DFT results

| Crystal | Symmetry | Method | Result |
|---|---|---|---|
| Sc5BiSe4 | Immm | SevenNet-0 (machine-learned potential) | VRH shear modulus G 21.94 GPa; Young's modulus (Voigt–Reuss–Hill average) 59.98 GPa; ν$_{H}$ 0.367; polycrystalline longitudinal sound velocity 4.306 km s⁻¹; transverse elastic wave velocity in the polycrystal 1.975 km s⁻¹; Debye temperature (elastic) 236.0 K |
| Ag$_{2}$ScGaS$_{4}$ | I$\bar{4}$2m | DFT-PBEsol | VRH shear modulus G 10.84 GPa; Young's modulus (Voigt–Reuss–Hill average) 30.93 GPa; elastic modulus C$_{11}$ 82.38 GPa; elastic modulus C$_{12}$ 74.15 GPa; elastic modulus C$_{13}$ 61.56 GPa |